Task: estimate the DFT (r2SCAN) result for monoclinic AgSb₂S₄ in C2/c.
Answer: distance between the nearest silver and sulfur atoms 2.51 Å and distance between the nearest antimony and sulfur atoms 2.57 Å

Q: What does DFT (r2SCAN) give for rhombohedral Zr₂Cu₅Zn₁₂ in R3̄m?
A: The unscreened free-carrier plasma energy ħω_p is 3.61 eV, the smallest principal Drude plasma energy ħω_p is 3.43 eV, the lowest plasmon energy is 13.71 eV, the plasmonic FOM (−Re ε/Im ε) at 633 nm is 0.43, the total solar absorptance of an opaque surface is 36 % and the luminous transmittance of a 10 nm thick film is 31 %.

Task: estimate the r2SCAN+rVV10 result for hexagonal CsK₄AuBi₂ in P6₃/mmc.
Answer: formation enthalpy -0.52 eV/atom

Q: What does r2SCAN+rVV10 give for C20H11NO2 in C2/c?
A: The electron effective mass m* is 5.30 m0.

Q: What does DFT (r2SCAN) give for BaPt2Sn in Pmmn?
A: The principal component of the electric field gradient at the barium site is -14.5 ×10²¹ V/m², the Ba quadrupolar asymmetry parameter ηQ is 0.15, the magnitude of e²qQ/h at the Ba site is 82.9 MHz, the frequency of the uppermost Ba NQR line is 41.6 MHz, the principal component of the electric field gradient at the tin site is 10.6 ×10²¹ V/m² and the Sn quadrupolar asymmetry parameter ηQ is 0.44.

Task: estimate the r2SCAN+U+rVV10 result for orthorhombic FeH₂Cl₂ in Cccm.
Answer: mean Fe spin moment together with the spin it induces in its surroundings 4 μB

Task: estimate the DFT (r2SCAN) result for trigonal Y₂Sc₄S₉ in P3̄c1.
Answer: formation enthalpy -2.23 eV/atom

Q: What does DFT (r2SCAN) give for tetragonal Sc₂Ti₂CBi₂ in I4/mmm?
A: The Ti spin moment magnitude (with SOC) is 0.57 μB.

Task: estimate the DFT (r2SCAN) result for cubic Hf₂MoCo in Fm3̄m.
Answer: formation enthalpy -0.14 eV/atom

Task: estimate the r2SCAN+rVV10 result for rock-salt CaTe in Fm-3m.
Answer: electron effective mass m* 0.36 m0

Q: What does DFT (r2SCAN) give for tetragonal Ba₈SrIn₄N in I4/m?
A: The mean atomic volume is 41.4 Å³/atom.

Q: What does hybrid DFT (HSE06) give for monoclinic RbK₃Na₂Br₆ in C2/m?
A: The calculated band gap is 5.45 eV.